Computed values

* monoclinic β-Ga$_2$O$_3$ (C2/m) with 1.67% of the Ga atoms replaced by Nb (6.3×10²⁰ cm⁻³), periodic supercell, dopant charge state q = 0, site next to 6 O, undoped r2SCAN cell parameters, site point group m, SOC not included: TASK on r2SCAN geometries (remark: the same calculation in HSE06 missed its lab check; the band is ill-defined, so it's taken as rigid; dopant states pin the Fermi level, so the carrier count is an estimate) Fermi energy measured from the top of the valence band 4.617 eV, optical band gap widening 0.560 eV
* single Ta atom adsorbed on the Cu(110) surface at a biaxial tensile strain of 3%: transition-state theory on PBEsol with r2SCAN+rVV10's prefactor (remark: not checked against measurements; the adatom is metastable, as it's lower once it enters or rearranges the surface; the prefactor is assumed, and may be tenfold off; only a scale, as the barrier is under 3 kT) Γ$_{ex}$ per path for adatom exchange with a surface atom at 25 °C 1.1e+11 s⁻¹, Γ$_{ex}$ per path for adatom exchange with a surface atom at 100 °C 2e+11 s⁻¹, Γ$_{ex}$ per path for adatom exchange with a surface atom at 250 °C 3.9e+11 s⁻¹, Γ$_{ex}$ per path for adatom exchange with a surface atom at 400 °C 5.6e+11 s⁻¹
* c-boron arsenide, titanium-on-boron substitution (TiB), lowest-energy structure taken separately for each charge: HSE06 (remark: not checked against measurements) hydrostatic strain-induced shift in formation energy for charge state q = -1 at ΔV/V = -1.5%, with E$_F$ at the valence band maximum 286 meV, hydrostatic strain-induced shift in formation energy for charge state q = -1 at ΔV/V = +1.5%, with E$_F$ at the valence band maximum -280 meV, change in defect formation energy at -2% biaxial strain in the (001) plane, most favorable orientation, charge state -1, Fermi level at the VBM 441 meV, change in defect formation energy at +2% biaxial strain in the (001) plane, most favorable orientation, charge state -1, Fermi level at the VBM -784 meV, ΔE$_{form}$ (-1% strain, uniaxial stress ∥ [110], q = -1, E$_F$ at VBM, most stable orientation) 65 meV, ΔE$_{form}$ (+1% strain, uniaxial stress ∥ [110], q = -1, E$_F$ at VBM, most stable orientation) -193 meV
* HZO [P-1, No. 2], copper-on-hafnium substitution (CuHf), ordered alloy: r²SCAN (remark: this charge state isn't settled) Bader charge of the Cu atom in charge state +3 1.36 e
* pristine (110) facet of Mo, ordered monolayer of C6H6O (R-OH → RO* + ½ H2, R = phenyl), 1-molecule cell, 3.58 molecules/nm²: rev-vdW-DF2 (remark: this kind of calculation missed its lab check; such tilts were far too large; a ring has leant over, and binds through its carbons) tail tilt angle θ from the surface normal 68 °
* amorphous Ga2O3, O atom (bonded to 3 Ga; 3.11 Å from the defect) at interstitial H (charge +1; as a hydroxyl; nearest metals Ga at 2.3 Å, Ga at 2.3 Å, Ga at 2.5 Å, Ga at 2.5 Å and Ga at 3.1 Å): r²SCAN (remark: not checked against measurements; a learned potential made the glass; without the cell's charged background, about 0.2 eV higher per unit of positive charge; with the core hole its sign may differ) initial-state ΔBE(O 1s) vs. the O mean in the defect-free film 0.43 eV, initial-state ΔBE(O 1s) vs. the same atom without the defect 0.06 eV
* clean Si(001)-2×1 covered by a two-atomic-layer Ge overlayer, neutral Te atom on Si's site, 2.36 nm² supercell: RPBE//r2SCAN+rVV10 (remark: r2SCAN+rVV10 missed its lab check; includes a rearrangement of the surface; may include the trapping of the dopant's carrier; the dopant has lost some of that site's bonds) fourth-layer segregation energy under a dimer row, referenced to the ninth layer, negative if favourable -0.93 eV
* Al$_7$GaN$_8$ [Cm, No. 8], rhenium-on-aluminum substitution (ReAl), ordered alloy, Wyckoff position 4b, coordinated by 4 N at an average distance of 1.89 Å: HSE06 lowest thermodynamically stable charge state -2 e
* breaking of the Si-Ge bond in a cluster model of SiGe, SiH$_2$(GeH$_3$)-GeH$_3$, on reaction with OH⁻ in the aqueous phase, 2 added explicit waters, c(etchant) = 1 mol/L, along the associative path: ωB97M-V/SMD//B3LYP-D4 (remark: this method missed its lab check; the change with temperature is unreliable; ωB97M-V's barriers for Ge and SiGe are far above those from measured etch rates) free energy of activation ΔG$_{act}$ (80 °C, max. rise from reactants or any prior minimum) 50.5 kJ/mol, lg(k/s⁻¹) per bond from Eyring theory at 80 °C and c(etchant) = 1 mol/L 5.4
* *CHCCCHCO → *CHCCCHC + *O over Ir(100): harmonic transition-state theory on RPBE//rev-vdW-DF2 log10 k$_{fwd}$ (s⁻¹) at 200 °C -0.3, log10 k$_{fwd}$ (s⁻¹) at 300 °C 1.9, log10 k$_{fwd}$ (s⁻¹) at 400 °C 3.4, base-10 logarithm of the per-site reverse rate constant in s⁻¹ at 300 °C and unit coverages 6.9
* bare alpha-Al$_2$O$_3$ (1-102), O atom (in C2H3O2; bonded to C, and to Al of the surface; accepting an H bond from O; one of 2 alike) of reacted acetic acid (split into C2H3O2 (on Al) and H (on O)), adsorbed at an areal density of 0.82/nm²: r2SCAN on r2SCAN+rVV10 geometries (remark: other products may be lower) O Bader charge (ground state) -1.35 e, Q$_{Bader}$ of O (final state, incl. core-hole charge) -0.77 e, core-hole-induced increase in the adsorbate's Bader electron count (overestimates CT) 0.13, CLS_max − CLS_min for O 1s over like atoms (initial state) 0.16 eV
* N_i near the a-Al$_2$O$_3$/a-InGaZn$_4$O$_7$ interface, 1.7 Å from interface 1 on the a-InGaZn$_4$O$_7$ side, q = +3: 1 Al + 2 O neighbours, q = -1: 1 O + 3 Zn neighbours: HSE06 (remark: one site in one model; one charge is only metastable; the glass itself may hold the carrier; this method missed its lab check; includes rebonding) E − E$_V$ of amorphous InGaZn$_4$O$_7$ for the vertical -1 → 0 transition 1.10 eV, E$_{relax}$ after vertical transition (-1 → 0) 1.62 eV, 1D configuration coordinate offset ΔQ, charge states 0/-1 14.7 amu^½ Å